DFT results

V6Ga2N (space group I4/mmm) was studied in DFT-r2SCAN, where its electrons per atom (filled shells, V 3d) equals 3.9, its band centre from the Fermi level (filled shells, V 3d) equals -1.86 eV, its electrons per atom (filled shells, Ga 4s) equals 1.2, its band centre from the Fermi level (filled shells, Ga 4s) equals -7.45 eV, its electrons per atom (filled shells, Ga 4p) equals 2.6 and its band centre from the Fermi level (filled shells, Ga 4p) equals -3.05 eV.
CsLiF2 (space group C2/c) was studied in DFT-r2SCAN, where its mean electron effective mass equals 0.51 m_e.
Within r2SCAN+rVV10, K2ZnBr3Cl (space group P21/m) is found to have an electron mass (along b) of 0.38 m_e, an electron mass (at 8° from [10−1]) of 0.42 m_e and an electron mass (at 21° from the normal to the bc plane) of 0.45 m_e.
Within DFT-r2SCAN, Y7OsBr12 (space group R-3) is found to have a mean spins with what they induce (Os) of 0.06 μB.